Be2CdMgTe4 [I-4] by DD-RSH-CAM with spin-orbit coupling → calculated band gap Eg 2.9 eV